Calculated properties

At the HSE06 hybrid DFT level, AsCuNaRb in P2₁/m shows a calculated widest DOS gap near the Fermi level E_F of 1.468 eV and a calculated electronic gap between occupied and empty levels of 1.468 eV.